Simulation summary

With r2SCAN+rVV10, we obtain for Rb$_2$NaLiCa$_4$I$_{12}$ (C2/m, monoclinic) (remark: with most of the surface rearranged) a Wulff-averaged surface energy of 0.15 J/m^2, a fraction of the Wulff shape covered by the predominant {hkl} family of 58 %, a Wulff shape flatness of 3.01, a crystal elongation from the Wulff construction of 1.04 and a formation energy at a particle size of 5 nm of -1.654 eV atom⁻¹.

Calculations on Cr$_2$SnF$_8$ (P$\bar{1}$, triclinic) with r²SCAN yield a Wulff-averaged surface energy of 0.44 J/m^2, a fraction of the Wulff shape covered by the predominant {hkl} family of 53 %, a Wulff shape flatness of 2.12, a crystal elongation from the Wulff construction of 1.18 and a formation energy at a particle size of 5 nm of -2.850 eV atom⁻¹.

With r2SCAN+rVV10, we obtain for Hf6TaIn3C6Bi2 (P-3m1) (face: (0 1 7)) a Wulff-averaged surface energy of 0.54 J/m^2, a fraction of the Wulff shape covered by the predominant {hkl} family of 72 %, a Wulff shape flatness of 5.65, a crystal elongation from the Wulff construction of 1, a Wadell sphericity of the Wulff polyhedron of 0.56 and a formation energy at a particle size of 5 nm of -0.632 eV atom⁻¹.

With r2SCAN+rVV10, we obtain for Hf$_2$CuSi$_2$PSe (P4/nmm, tetragonal) a Wulff-averaged surface energy of 0.73 J/m^2, a fraction of the Wulff shape covered by the predominant {hkl} family of 72 %, a Wulff shape flatness of 5.45, a crystal elongation from the Wulff construction of 1, a Wadell sphericity of the Wulff polyhedron of 0.61 and a formation energy at a particle size of 5 nm of -0.759 eV atom⁻¹.